| Compound | Symmetry | Case | Functional | Remark | Result |
|---|---|---|---|---|---|
| trigonal AgCuAl | P3m1 | - | optB88-vdW | doubtful: the k-mesh, or the interpolation on it, may be too coarse | DOS near EF (about ±0.4 eV) 0.299 states/eV per atom |
| monoclinic Hg₄Zn₄Se₃STe₄ | Pm | - | PET-MAD-S 1.6 (machine-learned potential) | - | cell volume per atom 28 A^3/atom |
| trigonal Sn₂W₂S₄Te₃Se | P3m1 | - | DFT-PBEsol | doubtful: it includes the strain energy of another functional's geometry | formation energy referenced to the P3m1 phases of SnWS₂Se₂ and SnWS₂Te₂ 31.02 meV per atom |
| PbBi | - | (001)-oriented film, about 13 Å thick, with tin in place of the outermost lead | DFT-PBE | doubtful | DOS near EF (about ±0.2 eV) 0.634 states/eV per atom |